- tetragonal SrCu2O2 (I4_1/amd, #141), vacancy on the O sublattice: r2SCAN with HSE06 band edges (remark: further charges may be stable) ZPL of the conduction-band-to-defect transition (initial charge state +1) 2.23 eV, Franck-Condon shift dFC for capture of an electron by a center of charge +1 0.45 eV, ⟨ħω⟩ (e⁻ capture, initial q = +1) 28 meV, classical NMP barrier (e⁻ capture, initial charge state +1) 1.75 eV, emission maximum assuming radiative electron capture by a center of charge +1 1.78 eV, luminescence band width at room temperature for capture of an electron by the defect with charge +1 0.38 eV
- orthorhombic BaIn2Se4 (Fddd, #70), substitutional N on the Se site, 32h site at (0.0, 0.09, 0.25), under the most favorable growth conditions for the defect: r2SCAN+rVV10 with HSE06 band edges defect formation energy ΔHD,q (q = +1, EF = EV) 4.02 eV, defect formation energy ΔHD,q (q = 0, EF = EV) 3.26 eV, defect formation energy ΔHD,q (q = -1, EF = EV) 4.12 eV
- RhGa0.267In0.733 (Pm-3m, #221), random-alloy phase: r2SCAN cell volume per atom 15.7 A^3/atom
- TlVO(SO4)2 (P212121), interstitial Tl: HSE06 (remark: further charges may be stable) (1+/0) charge transition level above the VBM 1.67 eV, (1+/0) charge transition level below the CBM 1.05 eV
- monoclinic SrP2 (P2_1/c, #14): r2SCAN with HSE06 band edges (remark: only lower bounds) p-type doping limit above the VBM -0.41 eV
- cubic Ag3Sn (Fm-3m, #225), (111) surface plane, outermost layer half a plane of Ag, subsurface Ag and Sn: r2SCAN average surface stress (fxx + fyy)/2 (positive in tension) 0.3 N/m
- tetragonal Cd3ZnTe4 (I-42m, #121), (110) surface plane, outermost layer CdZnTe2, subsurface Te, from the bulk band edges: r2SCAN+rVV10 ionisation energy 5.51 eV
- orthorhombic LiCa7Ge3H3 (Pnma, #62), vacancy on the Ca sublattice, on the 8d position, fractional coordinates 0.09, 0.11, 0.94: r2SCAN with HSE06 band edges (remark: further charges may be stable) (1-/2-) charge transition level above the VBM 0.24 eV, (1-/2-) charge transition level below the CBM 1.00 eV